First-principles data

BaSrSn₂Se₄ (P2), substitutional Sb on the Se site (Sb(Se))
functional: r²SCAN+rVV10, against HSE06's band edges
ionisation energy of the Sb acceptor (EA − E_VBM): 0.46 eV
deepest defect transition level, from the nearer of the VBM and CBM: 0.46 eV